Calculated properties

L12 Pd$_{3}$Pt
functional: r2SCAN meta-GGA
remark: without LO-TO splitting
highest Γ-point phonon frequency: 217 cm^-1

CdAgCuSiTe$_{4}$ (I$\bar{4}$, tetragonal)
functional: PET-OMat-S (machine-learned potential)
remark: without LO-TO splitting
highest Γ-point phonon frequency: 332 cm^-1